First-principles data

- CrMgP [R-3m]: r2SCAN meta-GGA compression modulus 72 GPa
- InAuO2 [R-3m]: r2SCAN meta-GGA compression modulus 140 GPa
- half-Heusler MgLiSb: r2SCAN+rVV10 compression modulus 41 GPa
- TlTeF5 [Pnma]: r2SCAN+rVV10 compression modulus 24 GPa
- Nb2Ti7Mn2N9 [I4/mmm]: r2SCAN meta-GGA compression modulus 255 GPa
- Re2FeMn2F15 [R3c]: r2SCAN+U compression modulus 22 GPa
- Ti2P [Pnma]: r2SCAN meta-GGA compression modulus 162 GPa
- Fe7Co3SbO16 [P63mc]: r2SCAN+U compression modulus 176 GPa
- MnFe6In3GaTiO18 [P3]: r2SCAN+U compression modulus 195 GPa
- MnMgB4 [P6/mmm]: r2SCAN meta-GGA compression modulus 164 GPa
- Ta2OsThO3 [Cmme]: r2SCAN meta-GGA compression modulus 213 GPa
- ZrNSe [P21/m]: r2SCAN+rVV10 compression modulus 43 GPa